First-principles data

We ran r2SCAN on TiCrB$_{3}$ (#63) and found that its growth of the moments for 1% more volume is 8.07 %.